{"formula": "Sn", "sg": "Immm", "case": "at 1 GPa", "experimental value": "Sn (white tin (tetragonal), I41/amd) at ambient pressure: density 7.31 g/cm³", "xc": "DFT (PBE)", "density [g/cm3]": 7.195, "average nearest-neighbor distance [Å]": 3.356, "avg. NN distance at the Sn site (12 neighbors) [Å]": 3.384}